DFT results

r2SCAN+rVV10 gives a rhombohedral AgScO2 (0001)/orthorhombic PdF4 (110) junction an ideal work of separation (W_sep) of 1.66 J/m2, a shortest interatomic distance across the interface of 2.16 angstrom and an interface dipole of -4.44 eV.
a dielectric-dependent hybrid with spin–orbit coupling gives the β-Al0.25In0.25Ga1.5O3–β-AlIn0.25Ga0.75O3 heterointerface (substrate: β-Al0.25In0.25Ga1.5O3(−201)) (remark: this method failed a lab check: barrier for holes) a valence band offset Ev(first layer) − Ev(second layer) of 0.190 eV.